Task: estimate the RPBE//rev-vdW-DF2 result for adsorbed CoCl2 on the Si-terminated (111) surface of CoSi2 at a preadsorbed Si coverage of 16.1 atoms nm⁻² (periodic surface cell of 1.12 square nanometres) (remark: the same calculation in rev-vdW-DF2 missed its lab check on clean surfaces; it may split as it lands).
Answer: adsorbate binding energy (negative = attractive) -2.25 eV and ΔΔE_ads vs. clean surface (positive = weaker binding) 0.11 eV

Q: What does ωB97M-V//r²SCAN+rVV10 give for the ligand transfer F* + SiCl(CH3)3 → Cl* + SiF(CH3)3, which hands Cl to a top Ga atom (originally bonded to 5 F) on 5-fold site on the GaF3(01-12) surface (in-plane supercell area: 2.01 nm2) (remark: not checked against measurements)?
A: The ΔE_min of the bound states found relative to the separated reactants is -2.20 eV.

Q: What does ωB97M-V/SMD//B3LYP-D4 with 12 explicit outer waters give for aqueous [Cd(HSO4)(H2O)5]⁺ (octahedral, singlet, ligand bound by 1 sulfuryl O, protonated at sulfuryl O; ligand, in any protonation state: sulfate)?
A: The intrinsic atomic orbital charge summed over the explicit outer waters is 0.46 e.

Q: What does HSE06 on r²SCAN+rVV10 geometries give for AlN (wurtzite), Zr content 6.25% of cation sites, compensating cation vacancies 2.08% of cation sites ((0001) film, equibiaxial strain +1%, one SQS realization (Al44Zr3N48), lowest unconstrained path found for polarization switching in 48 f.u.) (remark: not checked against measurements)?
A: The switching barrier E_b is 73.0 meV per formula unit.